PW91 predicts that GeN8Si2Sn3 (Pm) (remark: doubtful) has a directionally averaged hole effective mass (harmonic mean) of 9.070 m_e.

PBE+rVV10L gives S4Se2Sn3Te2Ti (Cm) a density of states within about 0.4 eV of the Fermi energy of 0.298 states/eV per atom.

MACE-MPA-0 (machine-learned potential) predicts that the (010) surface of Ag3O4 (P21/c) (4.6 Å film) has an E_surf of 0.74 J m-2.

PBEsol gives Au substituting for Cd (site 2 of 2) in MgCd4O5 (C2/m) (1 in 12) (remark: doubtful) a density of states within about 0.4 eV of the Fermi energy of 0.100 states/eV per atom.

PBEsol gives CsCl-type CsBr (Pm-3m) a static ε_r of 8.0. As measured, it has a static permittivity of 6.5 (CsCl type, at 970 kHz).

AM05 predicts that the (11-20) surface of Cd2NF (R-3m) (3.5 Å film) has an E_surf of 0.99 J m-2.

PBEsol predicts that the (010) GeNiPdSi surface (Pmc21) (11.8 Å thin film) has a work function Φ of 4.34 eV.

r2SCAN+rVV10 predicts that a Pb_Sb center in skutterudite RhSb3 (doped with 8.33% lead) has a calculated occupied-unoccupied gap of 0.000 eV.

vdW-DF-cx gives Br3ClTi (P2) a mixing energy relative to TiCl4 and TiBr4 in the P2/c structure of 3.347 meV atom⁻¹.

PBEsol predicts that the (0001) surface of rhombohedral LaOF (R-3m) (13.4 Å film) has an E_surf of 0.90 J m-2.

PBE gives AuPdSn8 (C222) a volume of 25.6 A^3/atom.

LDA predicts that a neutral Al_i center in dhcp Al (36-atom cell, chemical potentials of the pure elements) (remark: doubtful: it includes the strain energy of another functional's geometry) has an energy of formation of 3.04 eV.

PET-MAD-S 1.6 (machine-learned potential) predicts that a neutral V_Hf center in HfN4Zr3 (C2/m) (32-atom cell, chemical potentials of the pure elements) has an energy of formation of 2.36 eV.

PET-OMat-S (machine-learned potential) gives the (010) surface of In3Al2As4Sb (Cm) (8.5 Å film) an E_surf of 0.49 J m-2.

LDA predicts that a (110)-cut slab of In (thickness t ≈ 13 Å) has a work function Φ of 4.10 eV.

HSE06 gives PdPt3S4 (Fmmm) a calculated E_g of 1.07 eV.